Simulation summary

[ωB97M-V/SMD//B3LYP-D4] aqueous Ge-O scission with F⁻ as the etching species (GeCl3-OGeH3 cluster for GeO2), with 3 extra explicit water molecules and 1 M etchant, via an associative route (remark: this method missed its lab check): Gibbs free energy of the fourth transition state (Ge-O bond cleavage) relative to the separated reactants at 25 °C = 16.8 kJ mol⁻¹, ΔG(separated reactants → product complex) at 25 °C = -1.5 kJ mol⁻¹
[B3LYP-D4/C-PCM with no outer waters] [In(C2H8N2)(H2O)4]³⁺ in aqueous solution, octahedral, singlet, ligand bound by 2 amine N; ligand, in any protonation state: ethylenediamine: In–N(amine) distance = 2.240 angstrom, shortest In–OH2 bond length = 2.218 angstrom, largest In–O_w bond distance = 2.243 angstrom
[RPBE on r2SCAN geometries] tungsten disilicide [I4/mmm], Mg dopant on a W site (Mg_W), Δμ_i ≤ 0 and vacancy E_f ≥ 0 as the only bounds on the rich limits, no limits from other compounds (remark: not checked against measurements; may not be converged with the cell's size): dissolution energy of Mg from bulk Mg (W-rich) = 2.81 eV, dissolution energy of Mg from bulk Mg (Si-rich) = 1.90 eV
[RPBE//rev-vdW-DF2] the reaction SiF4* → SiF3* + F* on Si-terminated C54-TiSi2(111) (remark: not checked against measurements): reaction energy with each species adsorbed separately = 0.07 eV
[PBEsol (partly with r2SCAN force constants) + T-matrix and Boltzmann transport] beta-silicon nitride, As dopant on a Si site (As_Si), +1 charge state, 1 × 10²⁰ defects per cm³, excluding scattering by free carriers, isotropic average (remark: the same calculation in r2SCAN missed its lab check on dopants that give free carriers; the defect's scattering is probably a little low; this method makes the pure crystal's conductivity far too high): increase in thermal resistivity at 300 K = 4.4 m K/kW
[ωB97M-V//ωB97X-D3(BJ)] gas-phase dissociation SnF4(thf)⁺ (in loosely held pieces) → SnF4⁺ + THF, thf: tetrahydrofuran (remark: not checked against measurements): dissociation energy at 0 K = 5.06 eV
[r2SCAN+rVV10] a single Ru adatom on Cu(110) under 3% of biaxial tension (remark: this method missed its lab check on metal adatoms; one such structure, met by chance): adsorption energy from the free atom, once it has entered or rearranged the surface = -4.717 eV
[optB88-vdW//rev-vdW-DF2] dissociation of adsorbed CH3CHCH2 into adsorbed CH3CHCH and an adsorbed H atom on Si-terminated MnP-type RhSi(011) (axes b < a < c) (remark: the same calculation in rev-vdW-DF2 missed its lab check): energy barrier for the surface reaction from the adsorbed initial state = 0.99 eV, saddle-point energy with respect to the gaseous reactant = -0.03 eV
[binary-encounter-Bethe (BEB) theory on Hartree-Fock orbitals with an ωB97M-V threshold] gaseous SFCl, name: chlorofluorosulfur (remark: not checked against measurements): electron-impact TICS at 10 eV = 0.0229 Å², electron-impact TICS at 12 eV = 0.322 Å², electron-impact TICS at 15 eV = 0.867 Å², electron-impact TICS at 20 eV = 2.26 Å², electron-impact TICS at 30 eV = 4.47 Å², electron-impact TICS at 50 eV = 6.44 Å²
[one-shot HSE06 on r2SCAN+rVV10 orbitals and geometries] substrate-free ultrathin HfO2 film (polar orthorhombic Pmn21 parent phase, (110) orientation, 5 cation layers), Miller indices referred to a 3.4 × 5.1 × 3.8 Å cell, NH substituted for O, 2 per 47 Å² surface cell on each side (remark: this method missed its lab check; sensitive to the arrangement of H; the k-mesh can miss a band edge): E_vac − E_VBM(bulk) averaged over both surfaces = 6.98 eV
[DFT (r2SCAN)] amorphous indium gallium zinc oxide with an atomic ratio of In:Ga:Zn = 5:1:6, O atom (bonded to 3 In at 2.03 to 2.23 Å), sample 2, generated by quenching, no defect introduced (remark: such values missed their lab check; a learned potential made the glass): ¹⁷O QCC (C_Q) = 5.39 MHz, asymmetry parameter of the nuclear quadrupole interaction = 0.45
[PBEsol (partly with r2SCAN force constants) + T-matrix and Boltzmann transport] alpha-gallium(III) oxide, Ta dopant on a Ga site (Ta_Ga), +2 charge state, 1 × 10²⁰ defects per cm³, excluding phonon scattering by free carriers (remark: the same calculation in r2SCAN missed its lab check on dopants that give free carriers): average inverse relaxation time for phonon-defect scattering at 1.5 THz (mass term only) = 1.1 ns⁻¹, average inverse relaxation time for phonon-defect scattering at 2 THz (mass term only) = 5.4 ns⁻¹, average inverse relaxation time for phonon-defect scattering at 3 THz (mass term only) = 110 ns⁻¹, average inverse relaxation time for phonon-defect scattering at 4 THz (mass term only) = 50 ns⁻¹, average inverse relaxation time for phonon-defect scattering at 6 THz (mass term only) = 43 ns⁻¹, average inverse relaxation time for phonon-defect scattering at 8 THz (mass term only) = 34 ns⁻¹
[transition-state theory on optB88-vdW//r2SCAN+rVV10] amorphous Al2O3 with 7.2 OH per nm², reaction O-[C3H9Si]* + Mo(MeCp)(CO)2(NO) → O-Mo(CO)2(NO)* + [C3H9Si]MeCp (Mo(MeCp)(CO)2(NO) = dicarbonyl(methylcyclopentadienyl)(nitrosyl)molybdenum) at a full inhibitor layer of (dimethylamino)trimethylsilane (bound by SiMe3(NMe2) + H* → SiC3H9* + C2H7N; 2.7 per nm²), less one molecule per cell,, 1.11 nm² cell, gas at 10 Pa (remark: not checked against measurements; one patch of a glass that a learned potential made; the slab has a lower form; with estimated vibrations): log10(r_net / s⁻¹) per site at 150 °C, competing reactions neglected = -28.3, log10(r_net / s⁻¹) per site at 250 °C, competing reactions neglected = -23.4, log10(r_net / s⁻¹) per site at 350 °C, competing reactions neglected = -20.0
[r2SCAN+rVV10//rev-vdW-DF2] the reaction Mo(N(CH3)2)3* → Mo(N(CH3)2)2* + N(CH3)2* on Si-terminated tetragonal MoSi2(112) (remark: the same calculation in rev-vdW-DF2 missed its lab check; the surface itself rearranges; the barrier may be too low, as DFT didn't follow the whole path): energy barrier for the surface reaction from the adsorbed initial state = 0.77 eV
[ωB97X-D3(BJ)] gaseous BeBr2, name: beryllium dibromide: stockholder (Hirshfeld) charge on Be = 0.32 e, charge on each bromine atom by Hirshfeld partitioning = -0.16 e
[rev-vdW-DF2] SiHBr3 adsorbed on Si-terminated HfSi(210) (axes b < c < a) (remark: some starts fell apart, so it may be short-lived): d_min(Br–Hf), adsorbate Br to surface Hf = 2.71 angstrom, d_min(Si–Hf), adsorbate Si to surface Hf = 2.62 angstrom, d_min(H–Hf), adsorbate H to surface Hf = 1.96 angstrom, maximum Br–Si bond distance in the adsorbate = 2.55 angstrom, r(Si–H) within the adsorbate = 1.69 angstrom
[DFT (PBEsol)] AlN (wurtzite), Gd content 33.3% of cation sites, σ = 0, monodomain, single SQS configuration, Al32Gd16N48 (remark: not checked against measurements): stiffness matrix element C11 = 234 GPa, stiffness matrix element C12 = 124 GPa, stiffness matrix element C13 = 117 GPa, stiffness matrix element C33 = 220 GPa, stiffness matrix element C44 = 65 GPa
[r2SCAN+rVV10] phosphosilicate glass (PSG) with P:Si = 1:8 (Si32P4O74 model), one CH4 molecule, saddle-point configuration at one model cell's migration bottleneck, inside a ring containing 9 Si, 1 P and 10 O, centre 2.23 Å from the nearest atom of the guest-free glass, minimum guest–host distance 2.01 Å (H–O) (remark: the glass is a bond-switching model): ω_harm of the guest (highest mode, fixed host) = 3280 1/cm, 2nd highest harmonic frequency of the guest (host atoms fixed) = 3200 1/cm, 3rd highest harmonic frequency of the guest (host atoms fixed) = 3170 1/cm, rigid-host harmonic frequency ω of guest mode 4 (in descending order of frequency) = 3060 1/cm, rigid-host harmonic frequency ω of guest mode 5 (in descending order of frequency) = 1580 1/cm, rigid-host harmonic frequency ω of guest mode 6 (in descending order of frequency) = 1550 1/cm
[LAK on r2SCAN geometries] amorphous GaZnO_x (Ga/Zn = 1/5), Zn atom (with a share of the trapped electrons; neighbours O at 1.96 and 2.07 Å; nearest metal Zn at 2.41 Å; 3.46 Å from the defect) at interstitial H (charge -1; as a hydroxyl; nearest metals Zn at 2.5 Å, Zn at 2.5 Å, Zn at 2.6 Å, Zn at 2.6 Å and Zn at 3.1 Å) (remark: such values missed their lab check; a learned potential made the glass; metals trap two of the electrons, and in HSE06 such forms are almost never as stable as charge +1; includes a lasting rearrangement of the glass): ⁶⁷Zn quadrupolar coupling constant C_Q = 40.2 MHz, asymmetry parameter of the nuclear quadrupole interaction = 0.51
[scalar-relativistic CCSD(T)] an isolated pair of neutral P and Ti atoms, lowest electronic state found, spin-unrestricted (remark: unlike r2SCAN's): excess of α over β electrons at an interatomic distance of 1.3 Å = 1, excess of α over β electrons at an interatomic distance of 1.4 Å = 1, excess of α over β electrons at an interatomic distance of 1.5 Å = 1
[r2SCAN+rVV10] monoclinic HfO2, space group P21/c, doped with barium (3.12% of cation sites) and containing 1.56% compensating oxygen vacancies, epitaxially strained to the (001) plane of the polar phase at 0% biaxial strain, in its own lowest-energy orientation, single Hf31BaO63 SQS: average Bader charge of Ba = 1.53 e, average Bader charge of Hf = 2.72 e, average Bader charge of O = -1.36 e
[r2SCAN+rVV10] OH/H-terminated Si(100)-(2×1) (one of each per dimer, all OH on the same side of the dimer row), Al atom (bonded to H and 2 C, and to O of the surface) of intact adsorbed AlHMe2, adsorbed at a surface density of 0.85 × 10¹⁴ per cm²: bond distance R(Al–H) = 1.64 angstrom, min. Al-C bond distance = 1.96 angstrom, longest Al–C bond length = 1.97 angstrom, Al(adsorbate)-O(surface) bond distance = 1.93 angstrom, vertical distance above the highest heavy atom of the adsorbate-free surface = 1.4 angstrom
[r2SCAN+rVV10] (0001) surface of AlN with three quarters of the outermost aluminum atoms bonded to NH2 and the remainder to NH3, band of the rock of NH2 bonded to Al (mixed with the wag of NH2 bonded to Al; rock of NH3 bonded to Al; the highest in wavenumber of 3 such; 5 modes per cell), 1.0 nm² surface cell (remark: the slab has an unscreened polarization field): contribution of the assigned motion to the band = 43 %
[rev-vdW-DF2 with spin-orbit coupling] 3R-stacked bilayer MoS2 (AbA BcB), under 1 GPa of vertical compressive stress, atomic planes lettered upward, capitals mark anions (remark: not checked against measurements): E_VBM(Γ) − E_vac (top side) = -5.658 eV, proportion of the valence-band-edge state localised in layer 1 from the bottom = 46 %, proportion of the valence-band-edge state localised in layer 2 from the bottom = 54 %, CB edge position (0.53 of the way from the zone centre to K) vs. top vacuum level = -4.511 eV, share of the CBM partial charge density in layer 1 from the bottom = 64 %, share of the CBM partial charge density in layer 2 from the bottom = 36 %
[HSE06 ΔSCF on r2SCAN+rVV10 geometries] Si0.5Ge0.5(100) slab with one Si-bound OH and one Ge-bound H per dimer, alternating between the two sides of the row, O atom (bonded to 2 Si of the surface; one of 3 alike) of reacted O3 (split into 3 × O (on Si)), adsorbed at a surface density of 0.82 × 10¹⁴ per cm² (remark: not checked against measurements; one random arrangement of the alloy; other products may be lower): O 1s BE shift (reference: O attached to O in O3 vapor) = -6.34 eV
[scalar-relativistic ωB97M-V] an isolated pair of neutral Zn and Se atoms, lowest electronic state found, relative to the separate atoms (remark: not checked against measurements): energy relative to the separated atoms at R = 0.6 Å = 900.2 eV, energy relative to the separated atoms at R = 0.7 Å = 528.6 eV, energy relative to the separated atoms at R = 0.8 Å = 298.1 eV, energy relative to the separated atoms at R = 0.9 Å = 171.9 eV, energy relative to the separated atoms at R = 1 Å = 103.0 eV, energy relative to the separated atoms at R = 1.1 Å = 63.57 eV
[DFT (r2SCAN)] Mo [Im-3m], free-standing 1.1 nm thick (100) film, 7 atomic layers, with 10.1 H atoms/nm² adsorbed in an ordered layer on the top face, 300 K, current along [001] (remark: not checked against measurements): G_ball/W = 12.9 G₀/nm, ballistic conductance per unit area = 0.907 ×10¹⁵ S/m², ballistic conductance per unit area normalised by its bulk value = 0.737, conductivity relative to bulk at the same constant relaxation time = 0.396
[PBEsol ΔSCF on r2SCAN+rVV10 geometries] bare NiAl (110) substrate, surface Ni atom (bonded to 6 Al and 4 Ni, and to C of the adsorbate; level with the adsorbate-free surface's top heavy atom; one of 2 alike) beside intact adsorbed Mo(CO)6, adsorbed at a surface density of 1.08 × 10¹⁴ per cm² (remark: its lab check passed, but had no case like this; at best metastable, as a reacted form is lower): Ni 2p3/2 core-level binding energy relative to E_F (calibrated against one experimental peak) = 853.53 eV, nickel 2p3/2 core-electron binding energy shift (ΔCEBE) from the same level in the substrate = 0.66 eV
[r2SCAN ΔSCF on HSE06 geometries] overlayer of HfO2 on (001)-oriented InAs terminated by indium atoms, O atom (bonded to 2 Hf at 1.92 to 2.01 Å with an angle of 138°; 2.6 Å into the amorphous HfO2 from the interface) in a stack (remark: atoms' shifts narrowly missed their lab check; one small model of the interface): O 1s core-level shift with respect to the mean binding energy in the a-HfO2 interior = -0.81 eV
[binary-encounter-Bethe (BEB) theory on Hartree-Fock orbitals with an ωB97M-V threshold] gaseous NbI3, name: niobium triiodide (remark: not checked against measurements; its ionization threshold is unsure; Hartree-Fock's electronic state may differ from DFT's): electron-impact TICS at 8 eV = 0.0365 Å², electron-impact TICS at 10 eV = 0.321 Å², electron-impact TICS at 12 eV = 1.77 Å², electron-impact TICS at 15 eV = 5.77 Å², electron-impact TICS at 20 eV = 11.0 Å², electron-impact TICS at 30 eV = 16.4 Å²
[harmonic transition-state theory on rev-vdW-DF2] reaction Rh(acac)(cod)* + O* → Rh(CH3C(O)CHC(CH2)O)(cod)* + OH* on Rh(211), acac: acetylacetonate, cod: 1,5-cyclooctadiene (remark: this method missed its lab check on barriers): log10 of the site-normalized forward rate constant in s⁻¹ at unit coverages, 200 °C = 3.6, log10 of the site-normalized forward rate constant in s⁻¹ at unit coverages, 300 °C = 5.2, log10 of the site-normalized forward rate constant in s⁻¹ at unit coverages, 400 °C = 6.3, log10 of the backward rate constant in site⁻¹ s⁻¹ at 300 °C and unit coverages = -5.7
[HSE06 ΔSCF] amorphous In3GaZn2O8 with an amorphous Al2O3 overlayer, Zn atom (bonded to 4 O at 1.90 to 2.29 Å; 2.2 Å from the defect's centre; 3.3 Å into the amorphous In3GaZn2O8 from the interface) at an O vacancy (charge +2; 2.8 Å into the amorphous In3GaZn2O8 from the interface) in a stack (remark: atoms' shifts narrowly missed their lab check; one small model of the interface; includes a wider rearrangement of the stack; atoms move off their sites): Zn 2p binding energy shift relative to the average inside the defect-free amorphous In3GaZn2O8 = 1.09 eV